Relaxed structures from a DFT study of Pd on B's site in Al7BN8 (Cm)

They can include metastable forms and reference structures, such as a clean host or a free molecule. Learned potentials proposed many of the starting structures, and made any amorphous part.

A periodic cell (Al42B5N48Pd, charge -3), relaxed in HSE06:
96
Lattice="9.7657 0 0.0055 4.8829 -9.1373 0.0027 -0.0177 0 -10.5579" pbc="T T T"
Al 4.999 -6.064 -10.546
Al 9.715 -6.114 -10.535
N 12.891 -6.064 -10.536
N 8.009 -3.071 -10.54
Al 9.882 -3.071 -10.545
Al 4.831 -3.019 -10.536
N 5.464 -7.614 -9.661
Al 7.363 -7.632 -9.658
N 10.431 -7.606 -9.695
Al 12.272 -7.574 -9.665
Al 7.395 -1.56 -9.668
Al 2.478 -1.504 -9.663
N 5.555 -1.527 -9.699
N 10.344 -1.521 -9.662
Al 2.479 -4.58 -9.624
Al 7.359 -4.551 -9.622
N 10.352 -4.611 -9.625
N 5.468 -4.524 -9.627
N 8.157 -7.16 -8.112
N 3.295 -2.014 -8.139
Al 4.886 -7.562 -7.876
Al 9.902 -7.597 -7.89
Al 9.783 -1.563 -7.871
Al 5.028 -1.542 -7.895
N 12.731 -7.43 -7.823
N 3.004 -4.794 -7.773
Al 9.794 -4.591 -7.845
Al 4.908 -4.543 -7.847
N 7.889 -4.346 -7.774
N 7.856 -1.705 -7.825
Pd 2.424 -0.056 -7.296
N 5.044 -9.128 -7.024
N 5.526 -6.066 -7.003
N 10.613 -6.079 -6.991
B 12.204 -6.102 -7.047
Al 7.373 -6.011 -6.998
Al 2.489 -3.124 -7
N 5.737 -3.059 -6.993
N 10.409 -3.069 -7.001
B 7.325 -3.035 -7.047
N 5.585 0 -6.988
Al 7.515 0 -6.967
N 12.765 -6.105 -5.369
N 7.884 -3.032 -5.372
Al 4.881 -6.097 -5.283
N 8.007 -6.076 -5.254
Al 9.89 -6.093 -5.264
N 3.127 -3.061 -5.258
Al 5.009 -3.044 -5.267
Al 9.765 -3.039 -5.281
Al 4.946 -9.135 -5.233
Al 4.908 0 -5.239
N 7.942 0.001 -5.157
N 8.016 -9.134 -4.876
Al 2.5 -4.557 -4.379
N 5.5 -4.593 -4.361
Al 7.382 -4.579 -4.375
N 10.383 -4.543 -4.359
N 5.484 -7.584 -4.346
Al 7.378 -7.563 -4.316
N 10.404 -7.595 -4.333
Al 12.255 -7.626 -4.33
Al 2.495 -1.571 -4.323
N 10.367 -1.55 -4.345
N 5.523 -1.541 -4.337
Al 7.373 -1.51 -4.333
Al 4.958 -7.617 -2.572
Al 9.819 -7.59 -2.582
Al 4.949 -4.554 -2.588
Al 9.832 -4.581 -2.586
Al 4.936 -1.546 -2.587
Al 9.842 -1.518 -2.57
N 12.808 -7.744 -2.482
N 7.904 -7.409 -2.47
N 7.92 -4.666 -2.54
N 3.037 -4.471 -2.544
N 3.02 -1.726 -2.477
N 7.927 -1.391 -2.484
N 10.59 -9.136 -1.757
N 5.56 -9.136 -1.726
B 12.236 -9.136 -1.716
N 5.695 -6.075 -1.744
B 7.35 -6.08 -1.707
N 10.418 -6.083 -1.703
Al 12.259 -6.087 -1.691
B 2.467 -3.055 -1.713
N 5.535 -3.051 -1.705
N 10.578 -3.061 -1.743
Al 7.376 -3.048 -1.694
Al 2.521 0 -1.746
N 7.835 -6.059 -0.188
N 2.952 -3.076 -0.198
N 12.784 -9.135 -0.134
Al 4.906 -9.135 0.001
N 3.15 0.001 -0.019
Al 5.029 0.001 0.003

A periodic cell (Al42B5N48Pd, charge -1), relaxed in HSE06 with forces of up to 0.17 eV/Å left:
96
Lattice="9.7657 0 0.0055 4.8829 -9.1373 0.0027 -0.0177 0 -10.5579" pbc="T T T"
Al 4.997 -6.075 -10.537
N 12.891 -6.089 -10.53
N 8.009 -3.05 -10.534
Al 9.88 -3.063 -10.536
N 3.12 0 -10.544
Al 5.002 -0.001 -10.545
Al 7.362 -7.585 -9.719
N 10.417 -7.594 -9.684
Al 12.272 -7.592 -9.662
Al 2.48 -1.554 -9.723
N 5.535 -1.544 -9.688
Al 7.39 -1.547 -9.666
N 5.473 -7.628 -9.643
Al 2.48 -4.609 -9.626
N 10.356 -4.603 -9.617
N 5.474 -4.534 -9.62
Al 7.363 -4.529 -9.622
N 10.358 -1.511 -9.641
N 8.054 -7.211 -8.082
N 3.171 -1.927 -8.086
Al 4.916 -7.592 -7.864
Al 9.858 -7.523 -7.923
Al 4.976 -1.617 -7.926
Al 9.8 -1.548 -7.863
N 12.748 -7.517 -7.793
N 3.017 -4.813 -7.773
Al 4.924 -4.578 -7.844
Al 9.806 -4.561 -7.841
N 7.899 -4.324 -7.769
N 7.865 -1.619 -7.796
Pd 2.713 -0.003 -7.074
N 5.523 -6.089 -6.991
N 10.605 -6.078 -6.989
B 12.213 -6.102 -6.997
Al 7.363 -5.968 -6.979
Al 2.482 -3.169 -6.982
N 5.724 -3.06 -6.993
B 7.331 -3.033 -7.002
N 10.408 -3.05 -6.99
N 0.669 -0.001 -7.026
N 5.303 -0.002 -6.995
Al 7.29 0 -6.973
N 12.752 -6.107 -5.391
N 7.871 -3.031 -5.394
Al 4.876 -6.089 -5.274
Al 5.006 -3.043 -5.253
Al 9.761 -3.048 -5.272
N 7.971 0 -5.256
N 8.006 -6.082 -5.247
Al 9.888 -6.095 -5.248
N 3.125 -3.056 -5.249
Al 0.111 -0.001 -5.243
Al 4.865 -0.001 -5.147
N 7.952 -9.136 -4.827
Al 2.498 -4.558 -4.367
N 5.5 -4.592 -4.36
Al 7.381 -4.579 -4.366
N 10.383 -4.545 -4.357
N 5.468 -7.581 -4.344
N 10.414 -7.609 -4.332
Al 12.274 -7.638 -4.343
Al 7.358 -7.532 -4.264
Al 2.477 -1.605 -4.268
N 10.354 -1.556 -4.34
N 5.534 -1.529 -4.336
Al 7.394 -1.5 -4.346
Al 4.959 -7.622 -2.563
Al 9.834 -7.59 -2.567
Al 4.958 -4.559 -2.584
Al 9.841 -4.579 -2.582
Al 4.952 -1.55 -2.572
Al 9.842 -1.517 -2.56
N 12.811 -7.752 -2.496
N 7.927 -4.668 -2.535
N 3.045 -4.47 -2.537
N 3.034 -1.729 -2.451
N 7.929 -1.384 -2.499
N 7.918 -7.406 -2.447
N 5.699 -6.078 -1.733
B 7.354 -6.064 -1.704
N 10.431 -6.081 -1.705
Al 12.268 -6.093 -1.696
B 2.472 -3.072 -1.708
N 5.551 -3.056 -1.709
N 10.583 -3.06 -1.731
Al 7.388 -3.044 -1.699
N 0.682 0 -1.721
Al 2.525 0.001 -1.732
N 5.707 -0.001 -1.745
B 7.35 0 -1.722
N 7.851 -6.036 -0.181
N 2.97 -3.103 -0.185
N 7.893 0 -0.14
Al 9.751 -6.092 0.004
Al 4.869 -3.046 0
Al 0.021 -0.001 -0.004

A periodic cell (Al42B5N48Pd, net moment 1 μB), relaxed in HSE06 with forces of up to 0.12 eV/Å left:
96
Lattice="9.7657 0 0.0055 4.8829 -9.1373 0.0027 -0.0177 0 -10.5579" pbc="T T T"
Al 4.998 -6.078 -10.539
N 12.894 -6.091 -10.535
Al 9.88 -3.062 -10.541
N 8.011 -3.048 -10.538
N 3.119 -0.001 -10.51
Al 5.006 -0.001 -10.54
Al 7.361 -7.576 -9.71
N 10.405 -7.587 -9.676
Al 12.267 -7.59 -9.668
Al 2.475 -1.569 -9.726
N 5.525 -1.552 -9.685
Al 7.386 -1.548 -9.673
N 5.48 -7.629 -9.639
Al 2.481 -4.616 -9.634
N 10.36 -4.599 -9.62
N 5.477 -4.537 -9.622
Al 7.362 -4.519 -9.628
N 10.362 -1.511 -9.641
N 8.036 -7.274 -8.001
N 3.155 -1.886 -8.034
Al 4.909 -7.581 -7.87
Al 9.884 -7.52 -7.91
Al 5 -1.627 -7.921
Al 9.79 -1.564 -7.872
N 12.75 -7.516 -7.797
N 3.023 -4.809 -7.781
Al 4.93 -4.588 -7.848
Al 9.814 -4.554 -7.845
N 7.905 -4.334 -7.775
N 7.864 -1.626 -7.801
Pd 2.728 -0.018 -7.12
N 5.525 -6.093 -6.986
N 10.607 -6.071 -6.987
B 12.215 -6.099 -6.994
Al 7.358 -5.949 -6.962
Al 2.475 -3.192 -6.974
N 5.726 -3.071 -6.992
B 7.333 -3.039 -6.999
N 10.408 -3.048 -6.986
N 0.674 -0.007 -7.039
N 5.324 -0.007 -7.012
Al 7.306 -0.003 -6.984
N 12.751 -6.102 -5.394
N 7.869 -3.033 -5.395
N 12.855 -9.136 -5.261
Al 4.876 -6.088 -5.269
N 3.127 -3.052 -5.253
Al 5.01 -3.047 -5.25
Al 9.76 -3.046 -5.268
Al 4.986 -9.136 -5.24
Al 9.786 -9.134 -5.171
N 8.011 -6.077 -5.243
Al 9.893 -6.087 -5.244
N 7.943 -9.122 -4.974
Al 2.501 -4.553 -4.363
N 5.503 -4.593 -4.357
Al 7.383 -4.578 -4.356
N 10.387 -4.54 -4.354
N 5.478 -7.587 -4.348
N 10.41 -7.612 -4.335
Al 12.275 -7.637 -4.346
Al 7.36 -7.52 -4.272
Al 2.479 -1.602 -4.285
N 5.525 -1.52 -4.34
Al 7.392 -1.497 -4.349
N 10.363 -1.547 -4.347
Al 4.962 -7.623 -2.564
Al 9.849 -7.59 -2.563
Al 4.964 -4.561 -2.583
Al 9.847 -4.576 -2.58
Al 4.966 -1.545 -2.568
Al 9.845 -1.513 -2.562
N 12.814 -7.751 -2.502
N 7.93 -7.437 -2.457
N 7.931 -4.68 -2.525
N 3.049 -4.457 -2.533
N 3.046 -1.692 -2.468
N 7.931 -1.383 -2.505
N 5.565 -9.136 -1.714
Al 7.404 -9.134 -1.698
N 10.594 -9.136 -1.738
B 12.236 -9.135 -1.72
N 5.711 -6.083 -1.731
B 7.355 -6.069 -1.705
N 10.439 -6.078 -1.709
Al 12.275 -6.091 -1.701
B 2.474 -3.067 -1.716
N 5.557 -3.056 -1.715
N 10.595 -3.052 -1.733
Al 7.393 -3.044 -1.704
N 7.861 -6.042 -0.164
N 2.979 -3.099 -0.181
N 12.772 -9.136 -0.135
Al 9.764 -6.084 -0.004
Al 4.88 -3.054 -0.01
Al 0.019 -0.001 -0.003

A periodic cell (Al42B5N48Pd, charge +3), relaxed in DD-RSH-CAM with forces of up to 0.12 eV/Å left:
96
Lattice="9.7657 0 0.0055 4.8829 -9.1373 0.0027 -0.0177 0 -10.5579" pbc="T T T"
N 12.89 -6.093 -10.546
N 8.007 -3.045 -10.548
N 3.118 0 -10.542
Al 7.324 -7.603 -9.799
Al 2.441 -1.535 -9.799
N 10.38 -7.584 -9.675
Al 12.255 -7.589 -9.698
Al 2.473 -4.625 -9.66
Al 7.356 -4.515 -9.658
N 5.495 -1.552 -9.676
Al 7.37 -1.551 -9.7
N 5.473 -7.633 -9.649
N 10.362 -4.594 -9.633
N 5.48 -4.542 -9.636
N 10.355 -1.503 -9.644
Al 9.99 -7.554 -7.899
Al 4.876 -7.53 -7.91
N 8.023 -7.504 -7.946
Al 4.944 -4.585 -7.871
Al 9.827 -4.552 -7.867
N 3.139 -1.63 -7.943
Al 5.107 -1.579 -7.9
Al 9.757 -1.604 -7.905
N 12.746 -7.498 -7.81
N 3.035 -4.739 -7.807
N 7.917 -4.4 -7.804
N 7.855 -1.641 -7.81
Pd 7.531 -9.133 -7.033
N 10.31 -9.135 -6.994
N 5.527 -6.096 -6.998
N 10.6 -6.059 -6.995
B 12.21 -6.075 -6.977
N 5.714 -3.076 -7
B 7.329 -3.057 -6.981
N 10.41 -3.04 -6.995
N 0.671 0.001 -7.009
Al 7.358 0.001 -6.983
Al 7.339 -5.952 -6.947
Al 2.456 -3.184 -6.949
N 12.739 -6.091 -5.412
N 7.854 -3.046 -5.416
Al 4.861 -6.087 -5.276
N 8.004 -6.09 -5.258
N 3.121 -3.049 -5.259
Al 9.744 -3.049 -5.273
N 7.967 0 -5.257
Al 9.89 -6.078 -5.245
Al 5.007 -3.059 -5.248
Al 0.059 0.001 -5.17
N 3.053 -0.003 -5.153
Al 4.996 -0.001 -5.199
Al 2.488 -4.556 -4.357
N 5.493 -4.602 -4.364
Al 7.371 -4.582 -4.355
N 10.375 -4.534 -4.361
N 5.479 -7.585 -4.349
N 10.391 -7.613 -4.347
Al 12.266 -7.625 -4.347
Al 7.331 -7.476 -4.262
Al 2.447 -1.663 -4.264
N 10.361 -1.552 -4.345
N 5.509 -1.524 -4.35
Al 7.384 -1.511 -4.348
Al 4.943 -7.621 -2.557
Al 9.855 -7.593 -2.566
Al 4.956 -4.556 -2.586
Al 9.837 -4.58 -2.583
Al 4.971 -1.544 -2.569
Al 9.827 -1.515 -2.553
N 12.802 -7.744 -2.517
N 7.934 -7.476 -2.49
N 7.917 -4.698 -2.525
N 3.034 -4.439 -2.526
N 3.049 -1.661 -2.495
N 7.92 -1.394 -2.519
N 5.551 -9.136 -1.718
N 5.714 -6.084 -1.742
B 7.331 -6.052 -1.727
N 10.431 -6.08 -1.72
Al 12.263 -6.091 -1.707
B 2.447 -3.092 -1.727
N 5.548 -3.055 -1.723
N 10.597 -3.052 -1.738
Al 7.381 -3.048 -1.71
Al 2.502 -0.001 -1.724
N 5.709 0.001 -1.75
B 7.337 -0.002 -1.738
N 7.869 -6.055 -0.15
N 2.985 -3.086 -0.152
N 7.866 -0.002 -0.145
Al 5.007 -6.072 0.002
Al 9.77 -6.075 -0.018
Al 4.887 -3.062 -0.021
Al 9.889 -3.064 0.006
Al 5.024 0 0
Al 9.753 0 -0.015

A periodic cell (Al42B5N48Pd, charge +2, net moment 1 μB), relaxed in DD-RSH-CAM with forces of up to 0.16 eV/Å left:
96
Lattice="9.7657 0 0.0055 4.8829 -9.1373 0.0027 -0.0177 0 -10.5579" pbc="T T T"
Al 4.995 -6.076 -10.543
N 12.895 -6.095 -10.534
Al 9.878 -3.064 -10.543
N 8.013 -3.046 -10.537
N 3.115 -0.002 -10.508
Al 5.007 -0.002 -10.541
Al 7.336 -7.59 -9.752
Al 2.455 -1.56 -9.767
N 10.384 -7.584 -9.663
Al 12.256 -7.589 -9.682
Al 2.477 -4.624 -9.65
N 5.509 -1.555 -9.673
Al 7.377 -1.55 -9.686
N 5.476 -7.631 -9.631
N 10.364 -4.598 -9.622
N 5.479 -4.54 -9.625
Al 7.358 -4.515 -9.645
N 10.359 -1.508 -9.633
N 3.15 -1.773 -7.977
Al 4.886 -7.549 -7.881
Al 9.948 -7.538 -7.891
N 8.019 -7.412 -7.927
Al 4.938 -4.588 -7.857
Al 9.822 -4.552 -7.854
Al 5.063 -1.61 -7.905
Al 9.774 -1.589 -7.881
N 12.745 -7.509 -7.801
N 3.028 -4.771 -7.795
N 7.913 -4.38 -7.79
N 7.862 -1.637 -7.802
Pd 2.68 -0.003 -7.059
N 5.565 -9.136 -7.009
N 5.527 -6.092 -6.987
N 10.605 -6.063 -6.988
B 12.216 -6.082 -6.978
Al 2.465 -3.199 -6.953
N 5.726 -3.079 -6.993
B 7.336 -3.054 -6.982
N 10.411 -3.046 -6.985
N 5.379 -0.007 -7.008
Al 7.341 -0.004 -6.98
Al 7.345 -5.944 -6.939
N 12.744 -6.094 -5.396
N 7.863 -3.04 -5.398
N 12.848 -9.136 -5.252
Al 4.868 -6.085 -5.268
N 3.124 -3.051 -5.253
Al 9.753 -3.048 -5.266
Al 4.953 -9.132 -5.19
Al 9.853 -9.133 -5.192
N 8.007 -6.077 -5.242
Al 9.89 -6.081 -5.24
Al 5.009 -3.053 -5.247
N 7.933 -9.118 -5.131
Al 2.49 -4.551 -4.353
N 5.493 -4.595 -4.354
N 10.377 -4.538 -4.352
N 5.476 -7.585 -4.34
N 10.392 -7.615 -4.336
Al 12.265 -7.63 -4.342
Al 7.339 -7.488 -4.271
Al 7.372 -4.578 -4.345
Al 2.458 -1.637 -4.283
N 5.508 -1.517 -4.342
Al 7.382 -1.504 -4.344
N 10.361 -1.545 -4.342
Al 4.948 -7.623 -2.551
Al 9.851 -7.592 -2.557
Al 4.958 -4.557 -2.577
Al 9.84 -4.579 -2.575
Al 4.968 -1.541 -2.562
Al 9.834 -1.513 -2.551
N 12.804 -7.746 -2.508
N 7.928 -7.468 -2.479
N 7.921 -4.691 -2.516
N 3.038 -4.445 -2.525
N 3.047 -1.658 -2.492
N 7.923 -1.389 -2.511
N 5.555 -9.136 -1.708
Al 7.389 -9.135 -1.697
N 10.592 -9.135 -1.735
N 5.715 -6.085 -1.732
B 7.341 -6.062 -1.711
N 10.436 -6.081 -1.713
Al 12.27 -6.091 -1.696
B 2.458 -3.084 -1.719
N 5.554 -3.053 -1.719
N 10.598 -3.051 -1.732
Al 7.387 -3.045 -1.698
B 7.343 0.001 -1.723
N 2.987 -3.091 -0.163
N 7.87 -6.054 -0.144
N 7.876 0 -0.134
Al 9.771 -6.079 -0.01
Al 4.889 -3.06 -0.016
Al 0.001 0 -0.004

A periodic cell (Al42B5N48Pd, charge +1, net moment 2 μB), relaxed in DD-RSH-CAM with forces of up to 0.12 eV/Å left:
96
Lattice="9.7657 0 0.0055 4.8829 -9.1373 0.0027 -0.0177 0 -10.5579" pbc="T T T"
Al 4.997 -6.077 -10.543
N 12.895 -6.093 -10.535
Al 9.879 -3.062 -10.54
N 8.012 -3.045 -10.537
N 3.118 0 -10.523
Al 5.006 -0.001 -10.545
Al 2.464 -1.552 -9.752
Al 7.347 -7.586 -9.748
N 10.398 -7.588 -9.672
Al 12.261 -7.591 -9.678
N 5.514 -1.551 -9.675
Al 7.377 -1.548 -9.681
N 5.475 -7.632 -9.639
Al 2.478 -4.622 -9.647
N 10.362 -4.598 -9.621
N 5.48 -4.54 -9.624
Al 7.361 -4.518 -9.644
N 10.358 -1.506 -9.636
N 8.027 -7.367 -8.01
N 3.141 -1.77 -8.012
Al 4.893 -7.562 -7.88
Al 9.911 -7.538 -7.906
Al 4.939 -4.589 -7.854
Al 9.821 -4.55 -7.851
Al 5.026 -1.599 -7.91
Al 9.775 -1.576 -7.877
N 12.747 -7.51 -7.801
N 3.026 -4.771 -7.791
N 7.909 -4.368 -7.788
N 7.859 -1.63 -7.802
N 5.531 -6.096 -6.991
N 10.603 -6.068 -6.994
B 12.215 -6.083 -6.986
Al 7.36 -5.968 -6.968
Al 2.476 -3.169 -6.971
N 5.719 -3.07 -6.999
B 7.332 -3.05 -6.991
N 10.413 -3.042 -6.989
N 0.658 -0.001 -7.006
Pd 2.656 -0.001 -7.021
N 5.356 0 -6.993
Al 7.322 0 -6.974
N 12.748 -6.095 -5.398
N 7.866 -3.041 -5.401
Al 4.873 -6.089 -5.272
N 8.005 -6.092 -5.251
N 3.123 -3.044 -5.254
Al 9.756 -3.048 -5.269
N 7.965 0 -5.252
Al 9.89 -6.088 -5.246
Al 5.008 -3.05 -5.249
Al 0.075 0 -5.197
Al 4.929 0 -5.167
N 3.055 0 -4.991
N 5.496 -4.596 -4.359
Al 7.376 -4.587 -4.36
Al 2.493 -4.549 -4.362
N 10.379 -4.541 -4.356
N 5.475 -7.585 -4.34
N 10.4 -7.612 -4.332
Al 12.267 -7.631 -4.344
Al 7.35 -7.514 -4.259
Al 2.467 -1.623 -4.262
N 10.358 -1.553 -4.337
N 5.518 -1.526 -4.336
Al 7.384 -1.506 -4.346
Al 4.952 -7.623 -2.555
Al 9.85 -7.589 -2.558
Al 4.962 -4.56 -2.581
Al 9.844 -4.578 -2.578
Al 4.966 -1.549 -2.561
Al 9.836 -1.516 -2.552
N 12.807 -7.747 -2.506
N 7.928 -7.449 -2.465
N 7.926 -4.686 -2.529
N 3.043 -4.451 -2.53
N 3.046 -1.686 -2.469
N 7.925 -1.391 -2.509
N 5.713 -6.085 -1.733
B 7.351 -6.065 -1.71
N 10.439 -6.079 -1.712
Al 12.273 -6.09 -1.698
B 2.468 -3.077 -1.711
N 5.556 -3.058 -1.715
N 10.596 -3.053 -1.73
Al 7.39 -3.048 -1.701
N 0.677 0 -1.716
Al 2.514 0 -1.705
N 5.71 0 -1.741
B 7.346 0 -1.724
N 7.868 -6.047 -0.158
N 2.985 -3.093 -0.162
N 7.882 -0.001 -0.137
Al 9.77 -6.082 -0.008
Al 4.886 -3.057 -0.012
Al 0.007 -0.001 -0.007

A periodic cell (Al42B5N48Pd, net moment 3 μB), relaxed in DD-RSH-CAM:
96
Lattice="9.7657 0 0.0055 4.8829 -9.1373 0.0027 -0.0177 0 -10.5579" pbc="T T T"
Al 0 0 -10.554
Al 5.001 -6.08 -10.541
N 12.897 -6.09 -10.536
Al 9.884 -3.058 -10.538
N 8.014 -3.048 -10.539
N 3.118 0 -10.52
Al 5.005 -0.001 -10.542
Al 7.363 -7.584 -9.719
N 10.401 -7.588 -9.678
Al 12.257 -7.586 -9.674
Al 2.481 -1.554 -9.722
Al 7.374 -1.552 -9.677
N 5.517 -1.55 -9.681
N 5.481 -7.628 -9.633
Al 2.481 -4.618 -9.644
N 10.364 -4.598 -9.624
N 5.482 -4.54 -9.626
Al 7.364 -4.52 -9.641
N 10.365 -1.51 -9.631
N 8.06 -7.377 -8.002
N 3.177 -1.761 -8.005
Al 4.859 -7.569 -7.873
Al 9.921 -7.562 -7.894
Al 4.941 -4.588 -7.851
Al 5.038 -1.576 -7.897
Al 9.742 -1.569 -7.871
N 12.726 -7.478 -7.808
N 3.026 -4.765 -7.792
Al 9.824 -4.551 -7.848
N 7.91 -4.373 -7.789
N 7.843 -1.659 -7.811
N 5.536 -6.1 -6.996
N 10.601 -6.063 -6.993
B 12.209 -6.085 -7.002
Al 7.373 -5.992 -6.983
Al 2.49 -3.146 -6.986
N 5.718 -3.075 -6.997
B 7.326 -3.051 -7.005
N 10.418 -3.037 -6.994
N 0.444 0 -7.014
Pd 2.55 0.001 -7.031
N 5.465 -0.001 -6.991
Al 7.363 0 -6.971
N 12.754 -6.096 -5.395
N 7.872 -3.041 -5.397
Al 4.881 -6.098 -5.276
N 8.005 -6.093 -5.253
Al 5.007 -3.051 -5.252
N 3.122 -3.045 -5.256
Al 9.764 -3.041 -5.273
Al 9.889 -6.087 -5.249
Al 0.036 -0.001 -5.213
Al 4.941 -0.001 -5.196
N 7.936 0 -5.219
N 3.09 -0.001 -4.998
N 5.498 -4.599 -4.36
Al 7.379 -4.589 -4.367
Al 2.497 -4.548 -4.369
N 10.381 -4.539 -4.357
N 5.482 -7.594 -4.343
N 10.398 -7.605 -4.329
Al 12.258 -7.627 -4.339
Al 7.366 -7.539 -4.273
Al 2.483 -1.6 -4.276
N 5.516 -1.533 -4.332
Al 7.375 -1.511 -4.341
N 10.365 -1.544 -4.34
Al 4.957 -7.624 -2.561
Al 9.847 -7.589 -2.561
Al 4.963 -4.562 -2.584
Al 9.846 -4.576 -2.581
Al 4.964 -1.549 -2.564
Al 9.841 -1.514 -2.558
N 12.81 -7.745 -2.5
N 7.926 -7.448 -2.463
N 7.929 -4.684 -2.532
N 3.046 -4.454 -2.534
N 3.043 -1.69 -2.466
N 7.928 -1.392 -2.502
N 5.713 -6.085 -1.733
B 7.355 -6.073 -1.708
N 10.439 -6.077 -1.711
Al 12.275 -6.088 -1.698
B 2.473 -3.066 -1.71
N 5.556 -3.06 -1.714
N 10.596 -3.052 -1.73
Al 7.392 -3.049 -1.701
N 0.677 0 -1.713
Al 2.514 0 -1.699
N 5.71 0 -1.741
B 7.35 0 -1.719
N 7.867 -6.049 -0.16
N 2.985 -3.09 -0.163
N 7.889 0 -0.131
Al 9.769 -6.085 -0.004
Al 4.886 -3.054 -0.007

A periodic cell (Al42B5N48Pd, charge -1, net moment 2 μB), relaxed in DD-RSH-CAM with forces of up to 0.10 eV/Å left:
96
Lattice="9.7657 0 0.0055 4.8829 -9.1373 0.0027 -0.0177 0 -10.5579" pbc="T T T"
Al 4.891 -9.136 -10.546
Al 4.999 -6.079 -10.536
N 12.894 -6.087 -10.533
N 8.012 -3.05 -10.537
Al 9.882 -3.059 -10.536
N 3.115 -0.001 -10.511
Al 5.004 0 -10.538
Al 7.371 -7.57 -9.698
N 10.407 -7.589 -9.68
Al 12.261 -7.585 -9.665
Al 2.487 -1.578 -9.715
Al 7.381 -1.551 -9.671
N 5.532 -1.546 -9.689
N 5.482 -7.623 -9.632
Al 2.483 -4.61 -9.632
N 10.362 -4.599 -9.62
N 5.476 -4.537 -9.623
Al 7.362 -4.522 -9.628
N 10.364 -1.513 -9.634
N 3.204 -1.91 -8.071
N 8.072 -7.276 -8.026
Al 4.873 -7.58 -7.859
Al 9.892 -7.55 -7.897
Al 5.01 -1.6 -7.909
Al 9.757 -1.559 -7.861
N 12.727 -7.488 -7.806
N 3.017 -4.803 -7.779
Al 4.926 -4.58 -7.845
Al 9.812 -4.558 -7.842
N 7.901 -4.348 -7.777
N 7.847 -1.656 -7.81
Pd 2.606 -0.012 -7.073
N 5.529 -6.089 -6.993
N 10.604 -6.069 -6.988
B 12.209 -6.099 -7.007
Al 7.37 -5.984 -6.983
Al 2.49 -3.165 -6.997
N 5.727 -3.073 -6.991
B 7.327 -3.043 -7.01
N 10.414 -3.048 -6.991
N 0.446 -0.001 -7.022
N 5.445 -0.007 -7.001
Al 7.357 -0.004 -6.971
N 12.757 -6.101 -5.385
N 7.877 -3.035 -5.386
Al 4.882 -6.096 -5.274
N 3.122 -3.048 -5.256
Al 5.006 -3.046 -5.254
Al 9.767 -3.038 -5.272
Al 4.936 -9.134 -5.235
Al 9.799 -9.135 -5.193
N 8.005 -6.081 -5.245
Al 9.888 -6.088 -5.249
N 7.938 0.001 -5.217
N 7.973 -9.126 -4.963
N 5.498 -4.594 -4.357
Al 7.379 -4.582 -4.365
Al 2.497 -4.55 -4.372
N 10.382 -4.539 -4.356
N 5.477 -7.59 -4.34
N 10.402 -7.603 -4.327
Al 12.259 -7.629 -4.338
Al 7.367 -7.546 -4.285
Al 2.488 -1.581 -4.292
N 5.518 -1.53 -4.331
Al 7.377 -1.506 -4.341
N 10.364 -1.541 -4.341
Al 4.959 -7.623 -2.561
Al 9.841 -7.586 -2.563
Al 4.961 -4.561 -2.583
Al 9.843 -4.575 -2.582
Al 4.959 -1.548 -2.567
Al 9.844 -1.512 -2.561
N 12.81 -7.746 -2.495
N 7.92 -7.436 -2.458
N 7.928 -4.674 -2.532
N 3.046 -4.462 -2.541
N 3.039 -1.694 -2.468
N 7.929 -1.388 -2.498
N 5.561 -9.136 -1.709
Al 7.399 -9.135 -1.693
N 10.589 -9.135 -1.737
B 12.235 -9.135 -1.712
N 5.707 -6.082 -1.73
B 7.358 -6.074 -1.704
N 10.437 -6.076 -1.708
Al 12.274 -6.088 -1.696
B 2.475 -3.065 -1.714
N 5.554 -3.058 -1.712
N 10.59 -3.053 -1.732
Al 7.39 -3.046 -1.698
N 7.863 -6.041 -0.17
N 2.979 -3.099 -0.191
N 12.779 -9.135 -0.127
Al 9.764 -6.087 0.002
Al 4.878 -3.048 -0.001
